formula, symmetry, theory, calculated energy gap of a single layer in vacuum [eV]
Ac₂GeBr₂, No. 166, r2SCAN+rVV10, 0.79
Ni₂Te, No. 164, r2SCAN+rVV10, 0.00
Ge2HS4Cl, P1, r2SCAN+D4, 3.58
brucite (Mg(OH)₂), -, r2SCAN+rVV10, 4.06
MgSeO₃, No. 148, vdW-DF3-opt2, 4.67
AuOBr, Cmme, r2SCAN+D4, 0.94